Calculated properties

Task: estimate the LC-ωPBE-D3(BJ)/SMD//B3LYP-D4 result for acid hydrolysis of the Si–O bond in the low-k organosilicate cluster model Si(CH3)2(OH)-OH by aqueous H3O⁺ (explicit solvation by 3 further H2O, 1 mol dm⁻³ etchant, by an associative mechanism) (remark: this method missed its lab check; probably too high, as the hydronium must stay beside the bond).
Answer: ΔG of the reactant complex vs. separated reactants (25 °C) 31.6 kJ mol⁻¹, Gibbs energy of the addition intermediate at 25 °C measured from the isolated reactants 80.4 kJ mol⁻¹ and Gibbs free energy change from the separated reactants to the product complex at 25 °C 30.8 kJ mol⁻¹

Task: estimate the RPBE//rev-vdW-DF2 result for the reaction RuCl2(CO)3* + Al* → RuCl(CO)3* + AlCl* on Al/Ru-terminated RuAl(110).
Answer: Ea relative to separately adsorbed reactants 0.41 eV

Task: estimate the r2SCAN+rVV10 result for the etch step CF4(g) → CF3 (on 1 Rh) + F (on 3 Rh) (CF4 breaking its C-F bond) on pristine Rh(111) surface (in-plane supercell area: 0.99 nm2) (remark: not checked against measurements; r2SCAN+rVV10's magnetism here may be an artefact).
Answer: energy of adsorption before the reaction step (negative if bound) -0.27 eV and reaction energy from the separated reactants to the product -0.56 eV

Q: What does HISS give for a missing Si atom close to the HfO2/Si(001) heterointerface (1.6 Å into the Si from interface 2, the lower (001) face of Si against HfO2, at a site bonded to 4 Si) (remark: one site in one model; a nearby site is lower; a lower state of another sort isn't counted; the defect moves or rebonds away from this site; includes a wider rearrangement of the stack; not converged with the cell's size; the same calculation in HSE06 missed its lab check)?
A: The disproportionation energy U_eff for 2 D^q → D^(q+1) + D^(q−1), q = +1 is 1.42 eV.

Task: estimate the TASK on r2SCAN geometries result for anatase TiO2 (I41/amd) with Hf on 1.56% of the Ti sites (4.6×10²⁰ cm⁻³) (periodic array of neutral dopants, at the undoped r2SCAN lattice, no spin-orbit coupling) (remark: not checked against measurements).
Answer: zone-folding-corrected conduction-band group velocity relative to the undoped band's, at the Fermi level that one electron per dopant would give 1, conduction-band spectral weight after unfolding, at the energy one electron per impurity atom would reach 98 %, relative Hf weight in conduction-band states at the one-electron-per-dopant filling level 0.1 % and percentage contribution of the replaced atom to the undoped conduction band, at the level it would fill to if each dopant gave one electron 1.5 %

Q: What does DFT (r2SCAN) give for a Ga vacancy near the interface of HfO2 on GaAs(110) (3.3 Å into the GaAs from interface 2, the lower (110) face of GaAs against HfO2, at a site bonded to 4 As) (remark: one site in one model; the defect moves or rebonds away from this site; a broken-symmetry spin state; the same calculation in HSE06 missed its lab check)?
A: The disproportionation energy U_eff for 2 D^q → D^(q+1) + D^(q−1), q = 0 is -0.61 eV.

Task: estimate the PBEsol ΔSCF on r2SCAN+rVV10 geometries result for an N atom (in C6H18N3Ti; bonded to 2 C and Ti, and to In of the surface) of the adsorbed product of the step Ti(NMe2)4 → Ti(NMe2)3* + NMe2* on clean InP(110) surface (at a coverage of 0.68/nm²) (remark: not checked against measurements; the product may have lower forms).
Answer: N 1s BE shift (ref. N bonded to 2 C and Ti in TDMAT gas) 0.57 eV

Task: estimate the LAK on r2SCAN geometries result for an H atom (neighbours Zn at 1.67 Å (which has 3 O), In at 1.83 Å (4 O); nearest O at 2.32 and 2.72 Å) at an O vacancy with one H 3.4 Å away (charge 0; as H on metal; the missing O was bonded to 3 In and 1 Zn; the metals nearest to the vacant site are Ga at 1.7 Å, In at 1.8 Å, In at 2.3 Å, Zn at 2.9 Å and In at 3.6 Å) in amorphous oxide with a metal composition of In:Ga:Zn = 2:1:1 (remark: a learned potential made the glass; this form is never the stable one in HSE06).
Answer: s-like net spin within the atom's PAW radius 0.002 electrons

Task: estimate the RPBE result for the W vacancy in C11b-WSi2(112) (Si termination) (surface atoms displaced to the lowest-energy structure found in the as-cut cell) (remark: the same calculation in r2SCAN missed its lab check on pure metals' adatoms; its lowest form is Si vacancy plus W vacancy plus Si adatom; a lower path may exist; may depend on the cell's size; this form of the face wouldn't be stable in equilibrium; may not be converged with the cell's size).
Answer: Ea of diffusion ∥ [11-1], formation energy included, stoichiometric crystal at 300 °C 5.17 eV and Arrhenius activation energy for diffusion (formation + migration) at right angles to [11-1], stoichiometric material at 300 °C 5.07 eV

Task: estimate the binary-encounter-Bethe (BEB) theory on G0W0 levels//ωB97X-D3(BJ) result for gaseous RhI(CO)2 (name: dicarbonyliodorhodium) (remark: not checked against measurements).
Answer: total electron impact ionisation cross-section at 70 eV 17.2 Å², total electron impact ionisation cross-section at 100 eV 16.7 Å², total electron impact ionisation cross-section at 200 eV 13.5 Å², total electron impact ionisation cross-section at 500 eV 8.05 Å² and total electron impact ionisation cross-section at 1000 eV 4.92 Å²

Q: What does harmonic transition-state theory on RPBE//rev-vdW-DF2 give for the reaction Ni(EtCp)2* → Ni(cyclo[C(CHCH3)CHCHCHCH])(EtCp)* + H* on Ni/Si-terminated NiSi(010) (axes b < a < c) (remark: an adsorbate's ring lies on the surface, and has nearly left its metal; may include a sideways shift of the top layer, which this method favours)?
A: The log₁₀(k_−1/s⁻¹), reverse step, per site with θ = 1 for each reacting adsorbate, T = 300 °C is 5.4.

Task: estimate the HSE06 on r2SCAN+rVV10 geometries result for a bilayer of GaSe-type Ga2SeTe (Se-Ga-Ga-Te from the bottom) on SnSe2 in AbC BccB stacking (stacking sequence read from the bottom up, capital letters denote anions, lattice-matched by strain) (remark: not checked against measurements).
Answer: Γ-point valence band edge referenced to the upper vacuum level -5.370 eV, layer 1 contribution to the VBM (layers counted from the bottom) 0.00 %, layer 2 contribution to the VBM (layers counted from the bottom) 100 %, M-valley conduction band edge Ec relative to the vacuum level on the upper side -4.787 eV, projected weight of the lowest-energy conduction band state on layer 1 from the bottom 97 % and projected weight of the lowest-energy conduction band state on layer 2 from the bottom 3 %